Simulation summary

Calculations on KIrZnH6 [P312] with DFT (r2SCAN) (remark: has imaginary modes) yield a phonon ω_min (imaginary modes negative) of -47 cm^-1 and an ω_max of 2142 cm^-1.
Calculations on Ti2SnO6 [P-31m] with DFT (r2SCAN) (remark: has imaginary modes) yield a phonon ω_min (imaginary modes negative) of -27 cm^-1, an ω_max of 773 cm^-1 and a highest Γ-point LO phonon wavenumber of 769 cm^-1.
Calculations on Mg2AuGaSe4 [I-42m] with r2SCAN+rVV10 (remark: has imaginary modes) yield a phonon ω_min (imaginary modes negative) of -14 cm^-1, an ω_max of 327 cm^-1 and a highest Γ-point LO phonon wavenumber of 327 cm^-1.
With r2SCAN+rVV10, we obtain for Tl2SnS3 [C2/m] (remark: has imaginary modes) a phonon ω_min (imaginary modes negative) of -12 cm^-1, an ω_max of 380 cm^-1 and a highest Γ-point LO phonon wavenumber of 380 cm^-1.
Calculations on Mn5FeGe3 [P63/mcm] with DFT (r2SCAN) (remark: has imaginary modes) yield a phonon ω_min (imaginary modes negative) of -40 cm^-1 and an ω_max of 298 cm^-1.
With DFT (r2SCAN), we obtain for Zn3SnF8 [Cm] (remark: has imaginary modes) a phonon ω_min (imaginary modes negative) of -53 cm^-1, an ω_max of 597 cm^-1 and a highest Γ-point LO phonon wavenumber of 597 cm^-1.
With r2SCAN+rVV10, we obtain for cubic perovskite RbPbCl3 [Pm-3m] (remark: has imaginary modes) a phonon ω_min (imaginary modes negative) of -63 cm^-1, an ω_max of 278 cm^-1 and a highest Γ-point LO phonon wavenumber of 248 cm^-1.
Calculations on Pt2Si3 [P63/mmc] with DFT (r2SCAN) (remark: has imaginary modes) yield a phonon ω_min (imaginary modes negative) of -25 cm^-1 and an ω_max of 411 cm^-1.
With DFT (r2SCAN), we obtain for Si(PO4)(OH) [C2/c] (remark: has imaginary modes) a phonon ω_min (imaginary modes negative) of -124 cm^-1, an ω_max of 3657 cm^-1 and a highest Γ-point LO phonon wavenumber of 3657 cm^-1.
Calculations on CaHfF6 [Cmme] with DFT (r2SCAN) (remark: has imaginary modes) yield a phonon ω_min (imaginary modes negative) of -36 cm^-1, an ω_max of 616 cm^-1 and a highest Γ-point LO phonon wavenumber of 616 cm^-1.
Calculations on Bi12RuO20 [I23] with DFT (r2SCAN) (remark: has imaginary modes) yield a phonon ω_min (imaginary modes negative) of -40 cm^-1 and an ω_max of 651 cm^-1.
With DFT (r2SCAN), we obtain for Cd4Al6MoO16 [I-43m] (remark: has imaginary modes) a phonon ω_min (imaginary modes negative) of -34 cm^-1 and an ω_max of 965 cm^-1.